AgRuO4F [C2/m]; r²SCAN; electrons per atom (filled shells, Ag 4d): 9.5; band centre from the valence band top (filled shells, Ag 4d): -2.50 eV; electrons per atom (filled shells, Ru 4d): 5.1; band centre from the valence band top (filled shells, Ru 4d): -7.32 eV; electrons per atom (filled shells, O 2p): 4.6; band centre from the valence band top (filled shells, O 2p): -4.59 eV